Calculated properties

boron nitride (BN) (#216), under uniaxial tension along [110], all other stress components relaxed by DFT-r2SCAN (remark: not checked against measurements; approximate; only a few wavevectors were tested) → true stress at the onset of the first instability (elastic) 79.3 GPa, tensile ε_eng at instability onset 14.7 %
HNMe2 adsorbed on amorphous SiO2 with 2.1 OSiMe3 and 2.1 OH per nm², adsorbed as the whole molecule, 0.69 per square nanometre by r2SCAN+rVV10 (remark: distant slab atoms move, so it may depend on the cell's size; one small patch, and a learned potential made the glass; the surface is metastable, as it has a lower form) → Bader charge on the adsorbate (net, positive for electron loss) 0.10 e, adsorbate-induced shift of the vacuum level -0.31 eV
non-crystalline InGaZnO4 formed by cooling at 270 kelvin per picosecond, O atom (neighbours Ga at 1.79 Å (which has 4 O), Ga at 1.82 Å (4 O), In at 2.55 Å (4 O); 2.3 Å from the defect) at an O vacancy (charge 0; the missing O was bonded to 2 In and 1 Ga; nearest metals In at 1.0 Å, In at 2.2 Å, Ga at 2.9 Å, Ga at 3.4 Å and Zn at 3.7 Å), broadening of 1 eV, energy axis shifted so the ZnO peak matches experiment by LAK with a full core hole on r2SCAN geometries (remark: not checked against measurements; a learned potential made the glass; the structure isn't a minimum in HSE06) → X-ray absorption cross-section σ at O K-edge peak 1 of 3 0.97 Mb, σ_abs at O K-edge peak 2 of 3 0.50 Mb, oxygen K-edge X-ray absorption cross section at peak 3 of 3 0.46 Mb
tetragonal PTO, arsenic at the lead position (As_Pb) by DFT-r2SCAN → net atomic charge of As from Bader analysis, defect charge state +1 1.80 e
gas-phase dissociation C2H3F → CHF=CH + H, parent molecule: fluoroethylene by PBE0-D3(BJ)//ωB97X-D3(BJ) (remark: not checked against measurements) → BDE at 0 K 4.76 eV
adsorbate-free (111) surface of CoSi2 with Si/Co/Si as its top three atomic layers, surface Co atom (bonded to 7 Si, and to O of the adsorbate; 0.6 Å below the adsorbate-free surface's top heavy atom) beside reacted H2O2 (split into OH (on Si) and OH (on Co and Si)), adsorbate coverage of 0.91 per nm² by r2SCAN ΔSCF on r2SCAN+rVV10 geometries (remark: its lab check passed, but had no case like this; other products may be lower) → Co 2p3/2 CLS relative to the substrate component -0.30 eV, Co 2p3/2 core-level shift excluding final-state screening, relative to the same line of the substrate -0.14 eV, final-state relaxation term in BE(Co 2p3/2) − BE(substrate Co 2p3/2) -0.16 eV
aqueous C2H3N4⁻, singlet; ligand, in any protonation state: 3-amino-1,2,4-triazole by ωB97M-V/SMD//B3LYP-D4 with no outer waters → minimum donor-atom IAO partial charge -0.63 e, highest IAO charge on any H atom 0.317 e
epitaxial Ni strained to the in-plane lattice of Au(110) by RPBE (remark: the same calculation in r2SCAN+rVV10 missed its lab check on wetting; two layers have merged into one denser, buckled layer) → ΔE per atom for adding monolayer 3 from unstrained bulk metal -0.11 eV